Within DFT-r2SCAN, TiNiSi-type NbOsSi(210) is found to have a surface formation energy of 2.4 J m⁻².
Within r2SCAN+rVV10, the (11-1) surface of Rb2KGdI6 (C2) is found to have a surface formation energy of 0.2 J m⁻².
Within DFT-r2SCAN, Hf2NbMn8Al(11-20) (P3m1, trigonal) is found to have a surface formation energy of 2.0 J m⁻².
The (101) surface of La5AgTe4 (C2/m) was studied in DFT-r2SCAN, where its surface formation energy equals 0.5 J m⁻².
Within r2SCAN+rVV10, ZnInSbSe(11-26) (R3m, rhombohedral) is found to have a surface formation energy of 0.5 J m⁻².
NbW7(211) (Im-3m, cubic) was studied in DFT-r2SCAN, where its surface formation energy equals 3.6 J m⁻².
Within DFT-r2SCAN, X2-YSO(11-1) is found to have a surface formation energy of 1.3 J m⁻².
Within DFT-r2SCAN, Y4Mo4O11(110) (Pbam, orthorhombic) (remark: may be polar) is found to have a surface formation energy of 1.7 J m⁻².
Within r2SCAN+rVV10, Cu2ZnSnTe3Se(110) (P1, triclinic) is found to have a surface formation energy of 0.5 J m⁻².
Mn5Fe(11-20) (P-3m1, trigonal) was studied in DFT-r2SCAN, where its surface formation energy equals 1.7 J m⁻².
ScHf3Zr2(10-11) (P-62m, hexagonal) was studied in DFT-r2SCAN, where its surface formation energy equals 2.0 J m⁻².
Within DFT-r2SCAN, Hf8C4N(0001) (R-3m, rhombohedral) is found to have a surface formation energy of 1.9 J m⁻².
Within DFT-r2SCAN, the (001) surface of TaCu (P4/nmm) is found to have a surface formation energy of 1.6 J m⁻².
Within r2SCAN+rVV10, wurtzite cadmium selenide(11-20) is found to have a surface formation energy of 0.4 J m⁻².
Within DFT-r2SCAN, Ba3Ge2B6O16(110) (P-1, triclinic) (remark: may be polar) is found to have a surface formation energy of 0.8 J m⁻².
Within r2SCAN+U+rVV10, Ca6MoO8(001) (Fm-3m, cubic) is found to have a surface formation energy of 0.9 J m⁻².